First-principles data

Crystal & Space group & System & Functional & Remark & Result \\
\hline
Na₂Ti₆O₁₃ & C2/m & substitutional Pb impurity at the Na site, 1 in 4 & r2SCAN+rVV10 & - & net spin magnetization integrated over the cell 1 μ_B; maximum atom-resolved spin moment 0.154 μ_B \\
LiGaMn₂O₆ & R3 & substitutional N impurity at the O site (site 1 of 2), 8.33% N & N12 & - & net spin magnetization integrated over the cell 11 μ_B; maximum atom-resolved spin moment 2.654 μ_B \\
TiSi2-type RuAl₂ & - & substitutional Cl impurity at the Ru site, 1 in 8 & LDA & doubtful & net spin magnetization integrated over the cell 0.000 μ_B; maximum atom-resolved spin moment 0.000 μ_B \\
NaAg₃HfS₄ & P-43m & neutral vacancy on the Hf sublattice, 36-atom cell & rSCAN & doubtful: the moment doesn't fit the electron count, so bands are partly filled on this k-mesh & net spin magnetization integrated over the cell 2.446 μ_B; maximum atom-resolved spin moment 0.246 μ_B \\
SnSb₂Te₄ & R-3m & substitutional Ti impurity at the Sb site, 1 in 8 & optB88-vdW & - & net spin magnetization integrated over the cell 0.999 μ_B; maximum atom-resolved spin moment 0.874 μ_B \\
Cu₂InAlO₄ & Pmma & neutral antisite Cu on the In sublattice, 32-atom cell & PBEsol & doubtful: the moment doesn't fit the electron count, so bands are partly filled on this k-mesh & net spin magnetization integrated over the cell 1.655 μ_B; maximum atom-resolved spin moment 0.661 μ_B \\
KNaBi₂Ti₄O₁₂ & Amm2 & substitutional Ge impurity at the Bi site (site 2 of 2), 1 in 4 & PBEsol & - & net spin magnetization integrated over the cell 1 μ_B; maximum atom-resolved spin moment 0.202 μ_B \\
cubic Laves phase UIr₂ & - & substitutional La impurity at the U site, 1 in 8 & LDA & doubtful & net spin magnetization integrated over the cell 6.133 μ_B \\